When an m-ZrO2 (001) slab in vacuum (P21/c, 6 cation layers) (dopants in the second cation layer: 2 Lu for Zr and 1 O vacancy in a bare 2×1 cell of 54 Å²) is calculated with r2SCAN+rVV10 (remark: not checked against measurements; includes a move of the O vacancy to the surface), the mean effective coordination number of Lu is 6.4, the mean bond length of Lu is 2.224 Å, the mean Bader charge of Lu is 2.12 e, the shortest distance from Lu to Lu is 5.06 Å, the shortest distance from Lu to O vacancy is 4.17 Å and the mean change in the bond vectors far from the dopants is 0.02 Å.